DFT results

Formula; Symmetry; Theory; Remark; Bulk modulus B0 [GPa]
VSi4C4Sn; Cm, #8; SevenNet-0 (machine-learned potential); -; 165
Mn5CoSi6; Immm; SevenNet-0 (machine-learned potential); not the ground state; 204